Simulation summary

Calculations on 3C-SiC (F-43m) with Be on 6.25% of the Si sites (3.0×10²¹ cm⁻³) (periodic array of neutral dopants, at the undoped r2SCAN lattice, site symmetry -43m, no spin-orbit coupling) with LAK on r2SCAN geometries (remark: not checked against measurements; another form is close in energy, and other methods may prefer it) yield a projection of the CBM state onto Be of 1.2 % and an energy of the minority-spin conduction band edge relative to the majority-spin edge of -0.002 eV.